Q: What does r2SCAN meta-GGA give for Fe2Rh4InGa (P4/mmm)?
A: The μ_0M is 0.92 T and the electron spin polarisation at ε_F is -41 %.

Task: estimate the r²SCAN+rVV10 result for VSiTe (P4/nmm).
Answer: average Bader charge of V 1.03 e, average Bader charge of Si -0.42 e and average Bader charge of Te -0.61 e

Q: What does r2SCAN meta-GGA give for Zr6NbAu5 (Cmmm)?
A: The absorption cross section per particle volume (C_abs/V) for a small sphere immersed in water, 400 to 700 nm is 20 μm²/μm³ and the absorption cross section per particle volume (C_abs/V) for a small sphere immersed in water, 700 to 1350 nm is 5.0 μm²/μm³.

Q: What does r2SCAN meta-GGA give for Sr3Zn (Cmcm)?
A: The zinc 3d occupation number per atom is 10 and the E_F-referenced center of mass of the occupied Zn 3d partial DOS is -7.17 eV.

Task: estimate the r²SCAN shifted to the HSE06 gap result for Li2ZnSnSe4 (Pc).
Answer: zero-frequency electronic refractive index 2.34, ε_∞ 5.48, RI at 589 nm 2.52, optical birefringence (λ → ∞) 0.024, Δn at 589 nm 0.046 and optical absorption edge at 1 μm⁻¹ (direct transitions only) 2.63 eV

Task: estimate the r2SCAN meta-GGA result for Sr2Pt4ZnIn3 (P-4m2).
Answer: indium 5p occupation number per atom 2.3 and E_F-referenced center of mass of the occupied In 5p partial DOS -3.06 eV

Task: estimate the r²SCAN+rVV10 result for CsCuSeBr6 (C2).
Answer: ΔE_f -0.58 eV atom⁻¹

Q: What does HSE06 hybrid DFT give for NaGeO(PO4) (C2/c)?
A: The computed bandgap is 5.66 eV.

Task: estimate the HSE06 hybrid DFT result for C8H7IO (Cc).
Answer: computed lowest direct bandgap 3.80 eV, computed SOC-corrected band gap 3.64 eV and computed E_g^dir (with SOC) 3.66 eV

Q: What does HSE06 hybrid DFT give for LiY2PtO6 (P2_1/c)?
A: The highest Pt on-site moment magnitude within atom-centered spheres is 0.36 μ_B and the highest O on-site moment magnitude within atom-centered spheres is 0.12 μ_B.

Task: estimate the r²SCAN+rVV10 result for Sb-121 Moessbauer spectrometry of SbCl3F2 (I-4).
Answer: Sb Mössbauer isomer shift with respect to InSb 6.02 mm/s, eQV_zz(Sb) 5.82 mm/s, electric field gradient (EFG) V_zz at antimony nuclei -13.3 ×10²¹ V/m² and EFG asymmetry (Sb) 0.89

Q: What does r²SCAN+U give for CoCr2Ti3(PO4)6 (P1)?
A: The conduction-band effective mass is 27.00 mₑ.

Task: estimate the r2SCAN meta-GGA result for MoNi3Zn2 (P4/mmm).
Answer: average Bader charge of Mo 0.50 e, average Bader charge of Ni -0.31 e and average Bader charge of Zn 0.21 e

Q: What does r2SCAN meta-GGA give for Sr2MgSnS5 (Cmc21)?
A: The electron effective mass for density of states calculations is 0.36 mₑ, the N_C (300 K) is 5.5e+18 per cm³, the splitting between the lowest and second-lowest conduction bands is 0.83 eV, the m_h* is 2.1 mₑ, the m_dh* is 2.8 mₑ and the effective valence band density of states (300 K) is 1.2e+20 per cm³.

Q: What does r²SCAN+rVV10 give for Tl2Sn3Se6 (C2/m)?
A: The average volume per atom is 28.4 Å3/atom.

Q: What does r2SCAN meta-GGA give for Mg3Cu4Al7 (C2/m)?
A: The electronic density of states at the Fermi level N(E_F) is 0.26 per eV per atom.